Simulation summary

With rev-vdW-DF2//r2SCAN+rVV10, we obtain for the reaction O-Co(iPr-amd)* + H2O + H2O → O-Co(OH)* + HiPr-amd + H2O (co-reactant's ligand exchange; following O-H* + Co(iPr-amd)2 → O-Co(iPr-amd)* + HiPr-amd; the grafted Co is bonded to one O and one OH of the surface; iPr-amd = N,N'-diisopropylacetamidinato) on α-cristobalite SiO2(101) with 4.9 single Si-OH groups per nm² (1.63 nm² cell) (remark: r2SCAN+rVV10 missed its lab check on barriers; the reference surface isn't in its lowest form; the reference surface relaxed to a lower form) an activation barrier (from the adsorbed state) of 0.20 eV, a transition-state energy (relative to the separated reactants) of -0.98 eV, a reverse barrier (from the adsorbed products) of 0.30 eV and an overall barrier (largest rise from any state to a later one, desorption included) of 2.00 eV.